Calculated properties

Crystal  Space group  Case  Method  Remark  Result
orthorhombic Pd3RhFe2  Cmmm  -  r2SCAN + SOC  -  orbital moment μ_L of Fe for spins parallel to the a axis 0.064 μB; orbital moment μ_L of Rh for spins parallel to the a axis 0.063 μB; orbital moment of Fe for c-axis magnetisation 0.059 μB; orbital moment of Rh for c-axis magnetisation 0.065 μB
cubic FeMnTaGe  F-43m  conduction-band electrons  HSE06 + SOC  -  thermopower at 900 K for a doping level of 1e+18 cm⁻³ -584 μV K⁻¹; thermopower at 900 K for a doping level of 1e+19 cm⁻³ -389 μV K⁻¹; thermopower at 900 K for a doping level of 1e+20 cm⁻³ -200 μV K⁻¹; thermopower at 900 K for a doping level of 1e+21 cm⁻³ -60 μV K⁻¹
orthorhombic ordered MgTe0.75S0.25  Pmn2_1  conduction-band electrons  HSE06 + SOC  -  maximum power factor per unit relaxation time (PF/τ) for Seebeck magnitudes ≥ 100 μV/K at 300 K 1.8 ×10¹⁰ W/(m K² s)
lead(111)/magnesium tungstate (010)  -  -  r2SCAN+rVV10  -  interfacial distance 2.94 angstrom
cubic IrFeZrSc  F-43m  -  r2SCAN + SOC  -  orbital moment of Fe for c-axis magnetisation 0.011 μB; orbital moment μ_L of Fe for spins parallel to the a axis 0.020 μB; orbital moment μ_L of Ir for spins parallel to the a axis 0.012 μB
BiNp2N2  I4/mmm  -  r²SCAN  -  ΔE_f -1.38 eV/atom
alpha-quartz-type aluminum phosphate  -  -  r²SCAN  -  rms atomic displacement of aluminum per Cartesian direction at 0 K 0.046 angstrom; rms atomic displacement of phosphorus per Cartesian direction at 0 K 0.042 angstrom; rms atomic displacement of oxygen per Cartesian direction at 0 K 0.062 angstrom
Zr2TiPd4Sb4  I-42m  -  GW (G0W0@r2SCAN)  -  theoretical min. direct gap 1.00 eV; theoretical energy gap including spin-orbit interaction 0.72 eV; theoretical lowest direct bandgap including spin-orbit interaction 0.96 eV
SrCu2O2  I41/amd  electrons  HSE06 + SOC  -  thermopower at 600 K for a doping level of 1e+18 cm⁻³ -495 μV K⁻¹; thermopower at 600 K for a doping level of 1e+19 cm⁻³ -304 μV K⁻¹; thermopower at 600 K for a doping level of 1e+20 cm⁻³ -159 μV K⁻¹; thermopower at 600 K for a doping level of 1e+21 cm⁻³ -87 μV K⁻¹
monoclinic Bi3AsS3  P2_1/m  p-type conduction  HSE06 + SOC  -  thermopower at 900 K for a doping level of 1e+18 cm⁻³ 16 μV K⁻¹
Ru4Al3B2  P4/mmm  -  r²SCAN  -  minimum Drude plasma frequency over polarization directions 2.83 eV
monoclinic MoNb2O6  C2/m  -  r²SCAN  -  Curie-Weiss temperature θ_CW -166 K
β-sodium gallate  -  interstitial Ga (Ga_i)  r2SCAN with HSE06 band edges  further charges may be stable  E(+3/+1) - E_VBM 2.70 eV; E_CBM - E(+3/+1) 1.96 eV
monoclinic AuK3Cl6  P2_1/c  -  r2SCAN+rVV10  -  main component V_zz of the EFG tensor at Au -5.87 ×10²¹ V/m²; η_Q(Au) 0.05; magnitude of e²qQ/h at the Au site 77.7 MHz; highest pure quadrupole resonance frequency of gold 38.9 MHz
tetragonal Pt2PdIr  P4/mmm  -  r²SCAN  -  main component V_zz of the EFG tensor at Ir 0.95 ×10²¹ V/m²; η_Q(Ir) 0.00; magnitude of e²qQ/h at the Ir site 18.7 MHz; highest pure quadrupole resonance frequency of iridium 9.35 MHz
tetragonal Co7Hf  P4/mmm  -  r2SCAN + SOC  -  orbital moment of Hf for c-axis magnetisation -0.030 μB; orbital moment μ_L of Hf for spins parallel to the a axis -0.027 μB